compound & space group & functional & result \\
\hline
Cd1 Pb3 S3 Se1 & Pmmm & GW (G₀W₀@HSE06) & calculated bandgap energy 0.8 eV \\
C1 Ni3 Ta8 & P422 & DFT (LDA) & electronic DOS in a window of about ±0.4 eV centered on the Fermi energy 0.805 states/eV per atom \\